| crystal | space group | method | energy above hull [meV/atom] | cohesive energy [eV/atom] | density [g/cm³] | formation energy with spin-orbit coupling [eV/atom] | expt. |
|---|---|---|---|---|---|---|---|
| ThSiO4 | I41/amd | r2SCAN | 0.0 | 7.29 | 6.65 | -3.627 | density 6.668 g/cm³ (thorite, X-ray), formation enthalpy -2117.5 kJ/mol (thorite, 298.15 K) |